Computed values

MnNbMoO6 in P42nm by r2SCAN+U → incompressibility 177 GPa
In2RhHf6 in P-62m, No. 189 by DFT-r2SCAN → incompressibility 121 GPa